Calculated properties

Calculations on a Sn atom (in a molecule with no bond to the surface; bonded to 4 N) of intact adsorbed Sn(NMe2)4 on amorphous SiO$_2$ with 4.1 OH groups/nm² (θ = 0.69 nm⁻²) with r2SCAN+rVV10 (remark: one small patch, and a learned potential made the glass; the surface is metastable, as it has a lower form; at best metastable, as a reacted form is lower) yield a smallest bonded Sn–N distance of 2.01 Å, a maximum Sn–N bond length of 2.10 Å and a vertical distance above the highest heavy atom of the adsorbate-free surface of 2.0 Å.